We ran RPBE ΔSCF on r2SCAN+rVV10 geometries on a surface Al atom (bonded to 6 Ni and 4 Al, and to C of the adsorbate; level with the adsorbate-free surface's top heavy atom; one of 2 alike) beside intact adsorbed CF on bare NiAl(110) (coverage 1.08 per nm²) (remark: its lab check passed, but had no case like this; at best metastable, as a reacted form is lower) and found that its core-level Al 2p3/2 binding-energy shift (relative to the substrate's own line) is 0.10 eV.

We ran r2SCAN ΔSCF on r2SCAN+rVV10 geometries on an Al atom (in CH3AlCl; bonded to C and Cl, and to 2 O of the surface) of the adsorbed product of the step O-H* + AlMe2Cl → O-AlMeCl* + CH4 on α-cristobalite SiO2(101) with 4.9 single silanols per nm² (coverage 0.61 per nm²) (remark: not checked against measurements; the product may have lower forms) and found that its core-level Al 2p3/2 binding-energy shift (relative to Al bonded to 2 C and Cl in gaseous AlMe2Cl) is -0.42 eV, its initial-state part of the Al 2p3/2 shift (relative to Al bonded to 2 C and Cl in gaseous AlMe2Cl) is 0.25 eV and its final-state (screening) part of the Al 2p3/2 shift (relative to Al bonded to 2 C and Cl in gaseous AlMe2Cl) is -0.67 eV.

When an Al atom (in C3H9AlNO; bonded to O and N, and to 2 N of the surface) of the adsorbed product of the step N-AlMe(OiPr)* + NH3 → N-Al(NH2)(OiPr)* + CH4 (earlier: AlMe2(OiPr) monomer binds at N-H and loses Me as CH4) on AlN (101̄0) face with all top aluminum sites singly occupied by NH₂ and all top nitrogen sites singly occupied by hydrogen (coverage 1.08 per nm²) is calculated with r2SCAN ΔSCF on r2SCAN+rVV10 geometries (remark: its lab check passed, but had no case like this; the product may have lower forms), the core-level Al 2p3/2 binding-energy shift (relative to the substrate's own line) is 0.27 eV, the initial-state part of the Al 2p3/2 shift (relative to the substrate's own line) is -0.24 eV and the final-state (screening) part of the Al 2p3/2 shift (relative to the substrate's own line) is 0.51 eV.

When an Al atom (bonded to 3 Cl, and to 2 Ru and Al of the surface) of intact adsorbed AlCl3 on pristine RuAl (110) facet (coverage 1.00 per nm²) is calculated with PBEsol ΔSCF on r2SCAN+rVV10 geometries (remark: its lab check passed, but had no case like this; at best metastable, as a reacted form is lower), the core-level Al 2p3/2 binding-energy shift (relative to the substrate's own line) is 2.12 eV.

We ran PBEsol ΔSCF on r2SCAN+rVV10 geometries on a surface Al atom (bonded to 3 O, and to Cl of the adsorbate; 0.2 Å above the adsorbate-free surface's top heavy atom; one of 2 alike) beside intact adsorbed SiH2Cl2 on clean α-Al₂O₃(0001) (coverage 0.73 per nm²) (remark: its lab check passed, but had no case like this; at best metastable, as a reacted form is lower) and found that its core-level Al 2p3/2 binding-energy shift (relative to the substrate's own line) is 0.29 eV.